DFT results

Task: estimate the hybrid DFT (HSE06) result for N2NbY (P6_3/mmc) (+4.5% biaxial strain in the (0001) plane).
Answer: lowest q = 0 optical phonon frequency ν_opt (minus sign if imaginary) 108.4 1/cm

Task: estimate the hybrid DFT (HSE06) result for CsMgZn3As3 (Pmm2).
Answer: calculated lowest direct band-gap energy E_dir 0.964 eV